Computed values

At the DFT (PBEsol) level, BeZn4Se5 [R3m] shows a low-frequency dielectric constant of 9.8.
At the r2SCAN+D3(BJ)-ATM level, ZnCdSSe [Cm] (at 1.5 GPa) shows a low-frequency dielectric constant of 8.8.